## the Σ99 (771)[1-10] symmetric tilt grain boundary in diamond-cubic Si
PBEsol results
remark: from thin grains and few k-points, so it can be tenths of an eV off; a lower structure may exist; may depend on the cell's size
E_HO − E_VBM(bulk): 0.00 eV
lowest empty level relative to the bulk CBM: -0.09 eV